First-principles data

crystal  theory  remark  reaction energy (each species adsorbed separately) [eV]
the reaction AlHCl2* → AlCl2* + H* on Al-terminated Ni2Al3(10-11)  RPBE//rev-vdW-DF2  this method puts whole depositions too far uphill  0.03
splitting of adsorbed Al(N(CH3)2)3Cl into surface-bound Al(N(CH3)2)3 and one chlorine adatom on the aluminum-terminated (100) face of NiAl  r2SCAN+rVV10//rev-vdW-DF2  this method puts whole depositions too far uphill  -0.17